Formula  Case  Functional  Remark  Length of the breaking C-C bond at the TS [angstrom]  Magnitude of the imaginary vibrational wavenumber at the saddle point, slab kept rigid [cm⁻¹]  Total net Bader charge of the adsorbed species in the TS geometry [e]  Change in forward activation energy on including zero-point energy [eV]
surface reaction CHCHO_ads → HCO_ads + CH_ads over Pt(111)  -  rev-vdW-DF2  -  1.81  534  -0.33  -0.10
CH3CO* → CH3* + CO* over Ni-terminated δ-Ni2Si (100) (b < a < c)  -  rev-vdW-DF2  -  1.86  389  -0.28  -0.06
the reaction C2* → 2 C* on Mo(321)  -  rev-vdW-DF2  -  1.97  429  -1.93  -0.07
dissociation of star-shaped C4* into CCC* and C* on Ir(111)  star-C4: three bare carbon atoms around a fourth  rev-vdW-DF2  -  2.31  215  -1.14  -0.07
isomerization of the cyclic adsorbate cyclo[C(CC)CCCCHCH]* to ring-opened CCHCHC(CC)CC* on Ru(10-11)  -  rev-vdW-DF2  -  1.93  533  -1.77  -0.10
decomposition of surface-bound CCCCC to surface-bound CCC and C2 on silicon-terminated Mo3Si(110)  -  rev-vdW-DF2  the barrier may be far too high, as the path may not begin at the reactant's lowest pose  2.20  391  -4.14  -0.08
surface reaction CH2CCCH_ads → CH2CC_ads + CH_ads over Rh(211)  -  rev-vdW-DF2  -  1.90  472  -0.64  -0.06
the reaction CH3C(C)CH* → CH3CCH* + C* on Al/Ni-terminated NiAl(110)  -  rev-vdW-DF2  -  2.03  324  -2.69  -0.07
CHCHCH* → C2H2* + CH* reaction on silicon-terminated MnP-type RhSi(011) (axes b < a < c)  -  rev-vdW-DF2  -  2.08  281  -1.64  -0.09
surface reaction CH3CH_ads → CH3_ads + CH_ads over Cu(111)  -  rev-vdW-DF2  -  2.23  245  -0.54  -0.05
elementary step C2H2_ad → 2 CH_ad on Si-terminated NiSi2(111)  -  rev-vdW-DF2  a much lower path may exist  2.46  195  -2.39  -0.12
scission of surface-bound CCCCC into surface-bound CCCC and a carbon adatom on the Al/Ir termination of IrAl(110)  -  rev-vdW-DF2  -  2.23  305  -2.37  -0.05
the reaction CH3CH* → CH3* + CH* on Al-terminated Al3Ti(110)  -  rev-vdW-DF2  -  2.17  519  -1.76  -0.08
the reaction cyclo[CCCHCHCH]* → CCHCHCHC* on Al/Rh-terminated RhAl(110)  -  rev-vdW-DF2  -  1.95  78  -1.14  -0.05
decomposition of surface-bound C2H5 to surface-bound CH3 and CH2 on aluminum-terminated RuAl(100)  -  rev-vdW-DF2  -  2.31  530  -1.23  -0.14
the reaction star-C4* → CCC* + C* on Ni/Si-terminated NiSi(111)  star-C4: three bare carbon atoms around a fourth  rev-vdW-DF2  the surface itself rearranges  2.17  341  -4.08  -0.07